Calculated properties

compound  symmetry  system  theory  remark  result
ScSb3S2Se2Te2  Cm  -  PET-MAD-S 1.6 (machine-learned potential)  doubtful: it includes the strain energy of another functional's geometry  energy of formation -0.7 eV/atom
V<sub>10</sub>Ru intermetallic  C2/m  -1% biaxial strain in the (001) plane  r²SCAN  -  density of states within about 0.4 eV of the Fermi level 1.249 states/eV per atom; energy relative to the unstrained cell 1.295 meV/atom; mean in-plane stress, positive in tension -1.842 GPa
MgGa<sub>2</sub> intermetallic  I4/mmm  -  PBEsol  -  density of states within about 0.2 eV of the Fermi level 0.372 states/eV per atom; shear modulus (Hill average) 11.02 GPa; Young's modulus (Hill average) 30.96 GPa; elastic constant C11 78.32 GPa; elastic constant C12 36.57 GPa; elastic constant C13 41.40 GPa
CeCu2BiO2Se2  P4mm  -  MACE-MPA-0 (machine-learned potential)  -  lowest optical phonon at the zone centre (negative if imaginary) 45.64 cm⁻¹
Zr<sub>6</sub>GeSb<sub>2</sub>  P-62c  -  AM05  doubtful: it includes the strain energy of another functional's geometry  energy relative to the P-62m order with 50% unlike pairs 80.63 meV/atom
CH6F6N3Sb  R-3m  -  HSE06+D3  -  density 2.800 g/cm³; mean distance to the nearest neighbour 1.391 Å; lattice constant a 8.587 Å; lattice constant c 16.49 Å; mean distance from the Sb site to its 6 nearest neighbours 1.896 Å
C<sub>14</sub>H<sub>12</sub>F<sub>12</sub>I<sub>2</sub>N<sub>2</sub>  P-1  at 2 GPa  HSE06+D3(BJ)  -  theoretical band gap 5.2 eV
Sn<sub>6</sub>H<sub>16</sub>O<sub>4</sub>P<sub>2</sub>  P-1  -0.75% biaxial strain in the (100) plane  HSE06+D3  -  lattice constant a 5.741 Å; lattice constant b 7.473 Å; lattice constant c 11.32 Å; density 3.119 g/cm³; mean distance to the nearest neighbour 1.557 Å; shortest distance from Sn to its first shell of neighbours 1.696 Å
Nb<sub>2</sub>SiSTe  P3m1  -  MS2  -  theoretical band gap 0.0 eV
BaBiAsO<sub>6</sub>  P312  -  mTASK  doubtful  hole mass (harmonic mean over directions) 7.766 m_e
Mg<sub>3</sub>Y<sub>2</sub>Co<sub>2</sub> intermetallic  Cmmm  +1.2% shear strain between [100] and [010]  BEEF-vdW  -  density of states within about 0.2 eV of the Fermi level 0.758 states/eV per atom; energy relative to the unstrained cell 0.322 meV/atom; shear stress 0.395 GPa
BaZrSe3  I4/mcm  -  r2SCAN0  -  volume 28 Å³/atom
MnAu<sub>5</sub> intermetallic  Cmmm  -  MACE-MPA-0 (machine-learned potential)  -  energy of formation -0.1 eV/atom
Zr2TiBi  Cmcm  -1.5% uniaxial strain along [001]  PBEsol  -  volume 22 Å³/atom
SnGe<sub>3</sub> (tin germanide)  R3m  at 1.5 GPa  r²SCAN  -  lattice constant a 4.147 Å; lattice constant c 40.67 Å; density 5.538 g/cm³; mean distance to the nearest neighbour 2.502 Å; shortest distance from Sn to its first shell of neighbours 2.576 Å; longest distance from Sn to its first shell of neighbours 2.633 Å
MgCd<sub>2</sub>ZnTe<sub>4</sub> (magnesium cadmium zinc telluride)  Pmm2  -  HSE06  -  energy of formation -0.7 eV/atom